Calculated properties

| crystal | symmetry | case | method | remark | result |
|---|---|---|---|---|---|
| amorphous oxide with a metal composition of In:Ga:Zn = 5:1:6 | - | Zn atom (bonded to 4 O at 1.94 to 1.99 Å), quenched sample no. 2, free of defects | r2SCAN with semicore states | such values missed their lab check; a learned potential made the glass | C_Q (e²qQ/h) of ⁶⁷Zn 17.9 MHz |
| complexation reaction [BiF(H$_{2}$O)$_{7}$]²⁺ + F⁻ → [BiF$_{2}$(H$_{2}$O)$_{5}$]⁺ + 2 H$_{2}$O in water | - | - | ωB97M-V/C-PCM//B3LYP-D4 with no outer waters | the same calculation in ωB97M-V/SMD missed its lab check | lg K for complex formation at 25 °C 22.3 |
| Ta$_{2}$O$_{5}$ in non-crystalline form | - | reaction Ta-O + H2O → Ta-OH + H-O of one molecule with one Ta-O bond, one site chosen for a low-lying TS, d(Ta–O) = 1.85 Å, ∠Ta–O–Ta = 134°, 5 O on the attacked Ta, 2 Ta on the leaving O | PBE0-D3(BJ) on r2SCAN+rVV10 geometries | not checked against measurements; a learned potential made the glass; other bonds change too; the search is unsure in glasses with a metal | energy of the pre-reaction complex relative to the gas-phase molecule and the bare glass -0.87 eV |
| *MoF$_{5}$ → *MoF$_{4}$ + *F on t-MoSi$_{2}$(112) (tetragonal phase, Si-terminated) | - | - | optB88-vdW//rev-vdW-DF2 | this method puts whole depositions too far uphill | energy of reaction with all species adsorbed separately -0.94 eV |
| OH-terminated m-ZrO$_{2}$($\bar{1}$11) (4.5 bridging OH nm⁻²) | - | surface Zr atom (bonded to 6 O, and to O of the adsorbate; 1.5 Å below the adsorbate-free surface's top heavy atom; one of 2 alike) beside reacted hexafluoroacetylacetone (enol) (split into C5HF6O2 (on Zr) and H (on O)), adsorbed at an areal density of 0.75/nm² | r2SCAN ΔSCF on r2SCAN+rVV10 geometries | its lab check passed, but had no case like this; other products may be lower; less sure for a transition metal in a compound | XPS chemical shift of Zr 3d5/2 from the substrate component 0.09 eV; Zr 3d5/2 CLS in the initial-state approximation, relative to the substrate peak 0.04 eV; final-state component of the Zr 3d5/2 CLS (referenced to the substrate line) 0.05 eV |
| freestanding (011)-oriented HfO$_{2}$ thin film 4 cation layers thick, cut from the ferroelectric orthorhombic Pca2_1 phase | - | P along c, adsorption of 1 OH⁻ on the P+ surface and 1 H⁺ on the P− surface per 37 Å² | r2SCAN on r2SCAN+rVV10 geometries | not checked against measurements | surface energy per unit area (mean of both faces, relative to the crystal and free H2O at 0 K) 1.14 J/m^2; relative energy (references: bulk monoclinic P21/c and free H$_{2}$O, 0 K) 720.5 meV per cation; energy of the parent bulk crystal relative to the bulk monoclinic (P21/c) phase 61.7 meV per cation; E$_{ads}$ per charge pair put on the faces of the bare film by taking up H$_{2}$O (negative if favourable) -3.398 eV |
| reaction Mo(Cp)* → Mo* + (Cp)* on Mo(110) | - | - | harmonic transition-state theory on r2SCAN+rVV10//rev-vdW-DF2 | the same calculation in rev-vdW-DF2 missed its lab check on barriers | log10 of the forward rate coefficient in s⁻¹ at 200 °C 10.7; log10 of the forward rate coefficient in s⁻¹ at 300 °C 11.1; log10 of the forward rate coefficient in s⁻¹ at 400 °C 11.3; log10 of the reverse rate constant in s⁻¹ at 300 °C, per site at unit coverages 10.7 |
| 4H-SiC | - | $\mathrm{P_{Si}}$, ground-state configuration in each charge state | r²SCAN | not checked against measurements | minimum principal component of the elastic dipole tensor, charge state +1, Fermi level at the valence band maximum (positive for expansion) -6.4 eV; intermediate principal double-force moment of the defect (elastic dipole, positive = expansive), charge +1, Fermi level at the top of the valence band -2.0 eV; maximum eigenvalue of the elastic dipole tensor P$_{ij}$ for q = +1 and E$_{F}$ = E$_{VBM}$ (positive = expansive) -2.0 eV |
| surface step TiH(CH$_{3}$)Cl$_{2}$* + H* → Ti(CH$_{3}$)Cl$_{2}$* + H$_{2}$* on γ-TiAl(110) terminated by Al | - | - | harmonic transition-state theory on r2SCAN+rVV10//rev-vdW-DF2 | the same calculation in rev-vdW-DF2 missed its lab check on barriers; the saddle is only one stage's, and another may be higher; DFT didn't follow the whole path; the slab's lower magnetic state isn't used | log10 of the forward rate constant in s⁻¹ at 200 °C, per site at unit coverages -3.4; log10 of the forward rate constant in s⁻¹ at 300 °C, per site at unit coverages -0.4; log10 of the forward rate constant in s⁻¹ at 400 °C, per site at unit coverages 1.7 |
| hexagonal Pd$_{2}$Si | - | after r2SCAN structural relaxation | HSE06 + Boltzmann transport with a constant relaxation time | the same calculation in r2SCAN missed its lab check on Hall coefficients for a constant mean free path; the mean Hall coefficient's sign depends on the scattering that is assumed | ordinary low-field Hall coefficient R$_{H}$ for B ∥ a at 295 K (negative for electrons) 1.98 ×10⁻¹⁰ m³/C; 295 K low-field ordinary Hall coefficient (B along c, electrons negative, holes positive) -7.88 ×10⁻¹⁰ m³/C; ordinary Hall coefficient R$_{0}$ in the weak-field limit at 295 K, averaged over directions (negative for electron-like carriers) -1.31 ×10⁻¹⁰ m³/C |
| aqueous cleavage of the Si-Cl bond of Si(OSiH3)3-Cl (a cluster model of SiO2 with leftover Cl) by acid hydrolysis with H3O⁺ | - | 1 M etchant, 3 more waters treated explicitly, associative channel | ωB97M-V/SMD//B3LYP-D4 | this method missed its lab check; probably too high, as the hydronium must stay beside the bond | electronic energy of the reactant complex relative to the isolated reactants -29.4 kJ/mol; electronic energy of the first saddle point (Si–O bond formation) measured from the separated reactants -3.5 kJ/mol; electronic energy of the adduct intermediate relative to the separated reactants -13.0 kJ/mol; electronic energy ΔE$_{el}$ of the second TS (H transfer with rupture of the Si–Cl bond) referenced to the infinitely separated reactants -9.8 kJ/mol; ΔE$_{elec}$ of the product complex vs. separated reactants -39.1 kJ/mol |
| the gas-phase ion-pair formation e⁻ + InMe(NH2)2 → In(NH2)2⁺ + CH3⁻ + e⁻ | - | - | ωB97M-V//ωB97X-D3(BJ) | not checked against measurements | thermodynamic threshold energy at 0 K 9.36 eV |
| amorphous Ga-Zn-O with Ga:Zn = 1:1 | - | Ga atom (bonded to 4 O; 3.58 Å from the defect) at interstitial H (charge -1; as H on metal; nearest metals Zn at 1.7 Å, Zn at 1.8 Å, Ga at 2.5 Å, Zn at 3.1 Å and Ga at 3.3 Å) | r²SCAN | such values missed their lab check; a learned potential made the glass; usually not the lowest form at this charge | gallium-71 quadrupolar coupling C_Q 12.8 MHz; electric-field-gradient (EFG) asymmetry η 0.88 |
| the reaction MoO2(HBr)(NH2)Br* → MoO2(NH2)Br* + HBr* on Mo/N-terminated β-Mo2N(001) | - | - | rev-vdW-DF2 | this method puts whole depositions too far uphill | energy of reaction with all species adsorbed separately -0.25 eV |
| amorphous oxide with a metal composition of In:Ga:Zn = 5:1:3 | - | interstitial H (charge +1) | r²SCAN | not checked against measurements; a learned potential made the glass; without the cell's charged background, about 0.2 eV higher per unit of positive charge; with the core hole its sign may differ; some sites aren't minima in HSE06; some sites include a lasting rearrangement of the glass | initial-state O 1s binding energy shift (averaged over non-hydroxyl O within 4 Å of the defect, relative to the same atoms in the defect-free structure, mean of 16 sites) 0.08 eV; initial-state O 1s BE shift (avg. over non-OH O within 4 Å of the defect vs. same atoms without it, min. of 16 sites) -0.13 eV; initial-state ΔE$_{B}$(O 1s) (mean for non-hydroxyl O within 4 Å of the defect, referenced to the same atoms in the defect-free cell, highest of 16 sites) 0.16 eV |
| H-substituted CoSi$_{2}$(111) (Si-terminated, one Si → H, site depth 1.5 Å) | - | H sits at the side of the vacancy, whose formation is included | RPBE on rescaled rev-vdW-DF2 geometries | the same calculation in rev-vdW-DF2 missed its lab check on pure metals; the thin clean slab is slightly more stable with its upper planes slid; metastable, as the impurity lies lower away from the site | substitution energy (H taken from gaseous ½ H2, Si returned to solid Si) 2.25 eV; energy of segregation from the corresponding site 6.1 Å deep to this site (negative if favorable) 0.15 eV |
| Ti(NMe2)4 adsorbed on a free monolayer of MoS2 | - | molecular adsorption, coverage 0.72 nm⁻² | HSE06-D3//r2SCAN+rVV10 | not checked against measurements | adsorbate binding energy E$_{b}$ (more negative = stronger binding) -0.99 eV |
| interstitially incorporated O$_{2}$ molecule in amorphous indium-gallium oxide (In:Ga molar ratio of 1:2) | - | cavity-adjacent position occupied in the 0 charge state by spin-triplet O$_{2}$, both O atoms uncoordinated by metal | HSE | a learned potential made the glass; not checked against measurements, and a related check on crystals missed; one site in one model; includes a lasting rearrangement of the glass | transition level ε(0/-2) measured down from the CBM 0.43 eV; transition level ε(-1/-2) measured down from the CBM 0.36 eV |
| amorphous SiO2 with 4.1 OH per nm², carrying the product of O-H* + MoCp2H2 → O-MoH(C5H5)2* + H2 | - | reaction MoH(C5H5)2* + H2 → MoH2(C5H5)* + CpH, 1.45 nm² cell | ωB97M-V//r2SCAN+rVV10 | not checked against measurements; from a constrained structure, not a true saddle; one patch of a glass that a learned potential made; the precursor's own reaction is doubtful; the slab has a lower form | activation barrier relative to the adsorbed state 2.28 eV; apparent barrier (transition state vs. separated reactants) 2.14 eV |
| Si dangling-bond defect of the Si_2O≡Si type near the interface of HfO$_{2}$ on Si(001) | - | 0.4 Å into the Si from interface 1, the upper (001) face of Si against HfO2, total charge 0, reaction: Si-H → bare Si + H on a nearby anion | HSE | one path at one site in one model; the products have a lower arrangement; this method missed its lab check | activation energy for the reverse reaction, E$_{a}$,r 0.18 eV; reaction energy, ΔE 1.57 eV |
| CO(ads) on AlCl-precovered Rh(111) with an AlCl areal density of 9.9 × 10^14 cm⁻² | - | 1.01 nm² surface supercell | r2SCAN+rVV10//rev-vdW-DF2 | the same calculation in rev-vdW-DF2 missed its lab check on clean surfaces; the layer rearranges into a higher form than its reference, and a lower one may exist; an adsorbed state may be short-lived; the slab's lower magnetic state isn't used | adsorption energy ΔE$_{ads}$ (exothermic negative) -0.68 eV; ΔE$_{ads}$ relative to the clean surface (positive = weaker adsorption) 1.62 eV |
| hydroxylated hexagonal La$_{2}$O$_{3}$(0001) (10.0 OH/nm²) | - | inhibitor layer of butanethiol (bound by BuSH + OH* → C4H9S* + H2O), 1.20 nm² surface unit cell | HSE06-D3(BJ)//r2SCAN+rVV10 | r2SCAN+rVV10 missed its lab check on layers' densities and losses; the slab has a lower form | stepwise reaction energy per added molecule for a coverage increase from 5 to 5.8 molecules/nm² -0.18 eV; stepwise reaction energy per added molecule for a coverage increase from 5.8 to 6.7 molecules/nm² 0.86 eV |
| tetragonal (P42/nmc) ZrO2 with La on 6.25% of the cation sites, Ga on 6.25% of the cation sites and compensating vacancies on 3.12% of the O sites | - | stress-free, one quasi-random Zr28La2Ga2O62 cell | r2SCAN+rVV10 | this method missed its lab check; the tetragonal cell is distorted, and is tetragonal only on average | tr(ε^S)/3 (static, relative) 31.0; ε$_{min}$^S (static, smallest principal value) 26.1; ε$_{2}$^S (static, ε$_{1}$^S ≤ ε$_{2}$^S ≤ ε$_{3}$^S, principal values) 29.5; largest eigenvalue of the static dielectric tensor at fixed strain 37.4 |
| antipolar orthorhombic (Pbca) Hf$_{0.5}$Zr$_{0.5}$O$_{2}$ doped with 3.12 cat.% Ca, charge-compensated by oxygen vacancies on 1.56% of the O sites | - | +3% biaxial strain relative to the polar phase's (111) plane, lowest-energy orientation for this phase, one Zr$_{16}$Hf$_{15}$CaO$_{63}$ SQS cell | HSE06 on r2SCAN+rVV10 geometries | not checked against measurements | highest occupied level relative to that of the polar Pca2_1 film, aligned at the anions -0.05 eV; conduction band minimum relative to that of the polar Pca21 film (aligned at the anions) 0.18 eV |
| amorphous MoO3 with 4.1 OH per nm² (a model of molybdenum's native oxide) | - | reaction O-[C6H11]* + MoO2Cl2 → O-MoO2Cl* + [C6H11]Cl at a full inhibitor layer of 3-hexyne (bound by hexyne + H* → C6H11*; 2.7 per nm²), less one molecule per cell,, 1.46 nm² cell, gas at 10 Pa | transition-state theory on rev-vdW-DF2//r2SCAN+rVV10 | not checked against measurements; an unconfirmed saddle; one patch of a glass that a learned potential made; with estimated vibrations | common logarithm of the forward reaction rate coefficient (per second, from the adsorbed state) at 400 °C -2.6 |
| bromellite (BeO) | - | $\mathrm{Mg_{Be}}$, q = -2, defect density 1×10²⁰ cm⁻³, without phonon-carrier scattering, orientational average | r2SCAN + T-matrix and Boltzmann transport | this method missed its lab check on dopants that give free carriers; the defect's scattering is probably a little low | LTC at 300 K with the defect modelled solely by changes in interatomic force constants 92.3 W/mK |
| gaseous tetrahydrofuran (THF) | - | C atom (bonded to 2 H, O and C; one of 2 alike), free molecule | HSE06 ΔSCF on r2SCAN+rVV10 geometries | - | C 1s XPS binding energy on the vacuum scale with single-line experimental calibration 291.96 eV; XPS chemical shift of C 1s vs. C bonded to 4 H in CH$_{4}$(g) 1.12 eV |
| YMg4Cu | Cmmm | r2SCAN structure, axes c < a < b | r2SCAN with spin–orbit coupling + Boltzmann transport with a constant mean free path | the same calculation in r2SCAN missed its lab check; so anisotropic that a polycrystal's value can lie far from the mean | effective carrier density derived from the magnitude of the averaged Hall coefficient at 295 K 5.52 ×10²² cm⁻³; Hall mobility per nanometre of carrier mean free path (T = 295 K) 0.559 cm²/Vs |
| polar o-Hf$_{0.5}$Zr$_{0.5}$O$_{2}$ with 9.38% of the cations replaced by Ge | - | stress-free boundary conditions, one quasirandom Zr$_{15}$Hf$_{14}$Ge$_{3}$O$_{64}$ simulation cell, whole-cell polarization switching that swaps polar and spacer layers | r²SCAN | the same calculation in r2SCAN+rVV10 missed its lab check; another path to the same state is lower; real films switch at far lower fields | homogeneous-switching coercive field from the path's steepest slope, forward 4.9 MV/cm; ideal coercive field from the steepest point of the switching energy profile, backward 6.0 MV/cm |
| C-substituted Hf$_{0.5}$Zr$_{0.5}$O$_{2}$ with the tetragonal P42/nmc structure and an C cation fraction of 6.25% | - | unstressed, disorder represented by a single Hf$_{15}$Zr$_{15}$C$_{2}$O$_{64}$ quasirandom cell | GGA-PBEsol | the same calculation in r2SCAN+rVV10 missed its lab check; the tetragonal cell is distorted, and is tetragonal only on average | energy difference from the polar Pca2_1 phase, E − E(Pca2_1) 15.0 meV per formula unit |
| NiF$_{2}$ surface with (110) orientation | - | reaction Ni* + 2 F* + 2 Sn(acac)2(g) → Ni vacancy + Ni(acac)2(g) + 2 SnF(acac)(g) at a top Ni atom (originally bonded to 5 F), surface unit cell of 1.20 nm² | rev-vdW-DF2//r2SCAN+rVV10 | r2SCAN+rVV10 missed its lab check on which materials etch; another spin state is close in energy | total reaction energy per atom removed 1.54 eV |
| Cu in place of one Si atom 2.7 Å below the Si-terminated IrSi(011) surface | - | axes b < a < c | rev-vdW-DF2 | - | height of Cu relative to the top atomic plane of the clean surface -2.59 angstrom; displacement Δr of Cu from its nominal lattice site 0.11 angstrom; shortest Cu–Ir distance 2.50 angstrom; shortest Cu–Si distance 2.73 angstrom; net charge on copper (Bader partitioning) 0.23 e; greatest distance moved by a host atom 0.20 angstrom |